DFT results

According to HSE06, H interstitial close to the Ge(001)/Al2O3 interface (2.2 Å into the amorphous Al2O3 from interface 2, the lower (001) face of Ge against Al2O3, bonded to 1 O at charge +1, bonded to 1 O at charge -1) (remark: one site in one model; shallow levels aren't counted; the H stays a proton, with its electrons on the stack's own atoms) has a thermodynamically stable charge state with the Fermi level at the Ge valence band maximum of 1 e and a charge state of lowest formation energy at the Ge conduction band minimum of -1 e.
According to TASK, V_Ge close to the interface between pseudomorphic Ge and Si(001) (d = 5.1 Å into Ge from interface 1, 4 bonded Ge neighbours) (remark: one site in one model; shallow levels aren't counted) has a thermodynamically stable charge state with the Fermi level at the Ge valence band maximum of -1 e and a charge state of lowest formation energy at the Ge conduction band minimum of -2 e.
At the HSE06 level, interstitial H near the interface of HfO2 on Ge(001) (0.2 Å into the amorphous HfO2 from interface 1, the upper (001) face of Ge against HfO2, bonded to 1 O at charge +1, bonded to 1 O at charge -1) (remark: one site in one model; shallow levels aren't counted; includes a wider rearrangement of the stack; the H stays a proton, with its electrons on the stack's own atoms; its depth differs with its charge) shows a thermodynamically stable charge state with the Fermi level at the Ge valence band maximum of 1 e and a charge state of lowest formation energy at the Ge conduction band minimum of -1 e.
According to HSE06, a Ge vacancy near the SiO2/Ge(001) interface (d = 3.4 Å into Ge from interface 1, 4 bonded Ge neighbours) (remark: one site in one model; shallow levels aren't counted) has a thermodynamically stable charge state with the Fermi level at the Ge valence band maximum of -1 e and a charge state of lowest formation energy at the Ge conduction band minimum of -2 e.